orthorhombic Cr3VW2 (#38)
functional: WC
remark: doubtful: it includes the strain energy of another functional's geometry
E_mix (ref. V2W and Cr2W, both I4/mmm): -42.93 meV/atom